Calculated properties

With transition-state theory on r²SCAN+rVV10, we obtain for the reaction Si-O + H2O → Si-OH + H-O of one molecule with one Si-O bond in organosilicate glass (SiCOH) with CH3/Si = 2/3 (Si27C18O45H54 model) (at one 1.64 Å bond selected for a low product energy, attacked Si coordinated by 3 O and 1 C, leaving O by 2 Si, Si–O–Si angle 140°) (remark: not checked against measurements; the glass is a bond-switching model; may be several orders of magnitude too high; no tunnelling or back reaction) a base-10 logarithm of the unimolecular rate constant in s⁻¹ for reaction of the pre-reactive complex at 25 °C of -15.4 and a log10 of the rate in s⁻¹, normalized per bond, at the equilibrium gas loading for 1 bar and 25 °C of -16.3.
Calculations on outward C diffusion at CoSi2(110) (Co/Si termination) (1.2 C/nm², most stable site at 2.15–4.3 Å depth → most stable site at depth ≤ 2.15 Å) with r²SCAN+rVV10 + harmonic transition-state theory on rescaled rev-vdW-DF2 geometries and vibrations (remark: not checked against measurements; metastable, as a structure with a displaced host atom lies lower; a lower route may have been missed; a lower minimum on the inner side makes the barrier from there higher) yield a log₁₀(k/s⁻¹) at 200 °C of 7.4, a log₁₀(k/s⁻¹) at 300 °C of 8.4 and a log₁₀(k/s⁻¹) at 400 °C of 9.2.
Calculations on the gas-phase reaction Al(C2H5)2(CH3) → AlH(C2H5)(CH3) + C2H4 with transition-state theory on ωB97M(2)//PBE0-D3(BJ) with Lindemann falloff (remark: the same calculation in ωB97M-V missed its lab check on main-group rates) yield a log10 of the rate constant in s⁻¹ at 300 °C in 100 Pa of N2 of 0.2.
With transition-state theory on r²SCAN+rVV10, we obtain for the reaction Zr-O + H2O → Zr-OH + H-O of one molecule with one Zr-O bond in non-crystalline ZrSiO4 (one 2.02 Å bond screened for low product energy, nearest neighbours 6 O for the attacked Zr and 3 Zr for the leaving O, whose remaining bonds lie 92° and 159° from this one) (remark: not checked against measurements; a learned potential made the glass; other bonds change too; the search is unsure in glasses with a metal; includes the molecule's move from another atom, where it may react more easily; rough, as the saddle's unstable mode wasn't resolved; the attacked bond doesn't fully break; a higher saddle may lie on the way; no tunnelling or back reaction) a base-10 logarithm of the unimolecular rate constant in s⁻¹ for reaction of the pre-reactive complex at 400 °C of -1.2 and a base-10 logarithm of the unimolecular rate constant in s⁻¹ for reaction of the pre-reactive complex at 900 °C of 4.6.
With transition-state theory on r²SCAN+rVV10, we obtain for the reaction B-N + H2 → B-H + H-N of one molecule with one B-N bond in non-crystalline SiBCN with 8 atom % H (represented by Si28B24N54C8H10) (attack on B bonded to 2 N and 1 C at one representative 1.49 Å bond, displacing N bonded to 1 B and 2 Si at 104° and 129° to the breaking bond) (remark: not checked against measurements; the glass is a bond-switching model; other bonds change too; this glass's gap and easiest reactions may be those of defects; no tunnelling or back reaction) a base-10 logarithm of the unimolecular rate constant in s⁻¹ for reaction of the pre-reactive complex at 400 °C of -5.0, a log10 of the rate in s⁻¹, normalized per bond, at the equilibrium gas loading for 1 bar and 400 °C of -7.2, a base-10 logarithm of the unimolecular rate constant in s⁻¹ for reaction of the pre-reactive complex at 900 °C of 1.0 and a log10 of the rate in s⁻¹, normalized per bond, at the equilibrium gas loading for 1 bar and 900 °C of -1.3.
Calculations on the reaction Si-N + H2 → Si-H + H-N of one molecule with one Si-N bond in non-crystalline Si3N4 (at a typical 1.74 Å bond making Si–N–Si angles of 109° and 130°, target Si bonded to 4 N, leaving N to 3 Si) with transition-state theory on r²SCAN+rVV10 (remark: not checked against measurements; a learned potential made the glass; may be several orders of magnitude too high; the attacked bond doesn't fully break; no tunnelling or back reaction) yield a base-10 logarithm of the unimolecular rate constant in s⁻¹ for reaction of the pre-reactive complex at 25 °C of -12.0 and a log10 of the rate in s⁻¹, normalized per bond, at the equilibrium gas loading for 1 bar and 25 °C of -31.5.
Calculations on O out-diffusion at the Ir(111) surface (O coverage 5.2 atoms/nm² (3 per cell), most weakly bound atom moving from its most stable subsurface site (depth ≤ 2.15 Å) to its most stable surface site, the rest staying adsorbed) with BEEF-vdW + harmonic transition-state theory on rescaled rev-vdW-DF2 geometries and vibrations (remark: not checked against measurements; rough, as the saddle is mainly a motion of other atoms) yield a log₁₀(k/s⁻¹) at 200 °C of 10.9, a log₁₀(k/s⁻¹) at 300 °C of 11.3 and a log₁₀(k/s⁻¹) at 400 °C of 11.6.
Calculations on the gas-phase reaction SiH3CH3 → CH4 + SiH2 with transition-state theory on CCSD(T)//PBE0-D3(BJ) with Lindemann falloff (remark: the same calculation in ωB97M-V missed its lab check on main-group rates) yield a log10 of the rate constant in s⁻¹ at 300 °C in 100 Pa of N2 of -13.4.
With r²SCAN+rVV10 + harmonic transition-state theory on rescaled rev-vdW-DF2 geometries and vibrations, we obtain for inward diffusion of O at the Rh(111) surface (the most weakly bound atom of an adsorbed layer of 10.6 O atoms/nm² (6 per cell), with the others left on the surface, from its most stable site up to 2.15 Å deep to that 2.15 to 4.3 Å deep) (remark: not checked against measurements; the slab may have a lower magnetic state) a log₁₀(k/s⁻¹) at 200 °C of -9.3, a log₁₀(k/s⁻¹) at 300 °C of -5.4 and a log₁₀(k/s⁻¹) at 400 °C of -2.6.
Calculations on outward diffusion of O at the Al-terminated γ-TiAl(110) surface (indices of the four-atom cell, the most weakly bound atom of an adsorbed layer of 4.4 O atoms/nm² (3 per cell), with the others left on the surface, from its most stable site up to 2.15 Å deep to that on the surface) with rev-vdW-DF2 + harmonic transition-state theory (remark: not checked against measurements; the shallow and deep sites lie at nearly one depth) yield a log₁₀(k/s⁻¹) at 200 °C of 3.7, a log₁₀(k/s⁻¹) at 300 °C of 5.4 and a log₁₀(k/s⁻¹) at 400 °C of 6.5.
With transition-state theory on PBE0-D3(BJ) with Lindemann falloff, we obtain for the gas-phase reaction Al(CH3)2I → Al(CH2)I + CH4 (remark: the same calculation in ωB97M-V missed its lab check on main-group rates) a log10 of the rate constant in s⁻¹ at 300 °C in 100 Pa of N2 of -16.5.
Calculations on the reaction Si-O + H2O → Si-OH + H-O of one molecule with one Si-O bond in amorphous MgSiO3 (at one 1.62 Å bond picked as typical, with the attacked Si bonded to 4 O, and the leaving O to 1 Si and 2 Mg at angles of 98° and 130° to the bond) with transition-state theory on r²SCAN+rVV10 (remark: not checked against measurements; a learned potential made the glass; other bonds change too; may be several orders of magnitude too high; the search is unsure in glasses with a metal; includes the molecule's move from another atom, where it may react more easily; rough, as the saddle's unstable mode wasn't resolved; the attacked bond doesn't fully break; no tunnelling or back reaction) yield a base-10 logarithm of the unimolecular rate constant in s⁻¹ for reaction of the pre-reactive complex at 25 °C of -34.8.
With transition-state theory on ωB97M-V//PBE0-D3(BJ) with Lindemann falloff, we obtain for the gas-phase reaction Al(CH3CH(CH2)CH3)2(CH3) → Al(CH3CH(CH2)CH3)(CH3)2 + CH3CHCH2 (remark: this method missed its lab check on main-group rates) a log10 of the rate constant in s⁻¹ at 300 °C in 100 Pa of N2 of -1.1.
With transition-state theory on r²SCAN-D4//ωB97M-V with Lindemann falloff, we obtain for the gas-phase reaction BH3 → BH + H2 (remark: the same calculation in ωB97M-V missed its lab check on main-group rates; the saddle lies below the separated products; the program warned about an electronic state) a log10 of the rate constant in s⁻¹ at 300 °C in 100 Pa of N2 of -22.1.
With RPBE + harmonic transition-state theory on rescaled rev-vdW-DF2 geometries and vibrations, we obtain for H migration toward the Al-terminated (110) face of Al3Ta from below (areal density 1.4 H atoms/nm², from the strongest binding site no more than 2.15 Å below the surface to the strongest one on it, ignoring tunnelling) (remark: not checked against measurements) a log₁₀(k/s⁻¹) at 200 °C of 9.9, a log₁₀(k/s⁻¹) at 300 °C of 10.5 and a log₁₀(k/s⁻¹) at 400 °C of 10.9.
With RPBE + harmonic transition-state theory on rescaled rev-vdW-DF2 geometries and vibrations, we obtain for inward C diffusion at Al-terminated θ-CuAl2(001) (1.4 carbon atoms nm⁻², surface to subsurface (depth ≤ 2.15 Å), most stable site in each region) (remark: not checked against measurements) a log₁₀(k/s⁻¹) at 200 °C of 0.2, a log₁₀(k/s⁻¹) at 300 °C of 2.5 and a log₁₀(k/s⁻¹) at 400 °C of 4.0.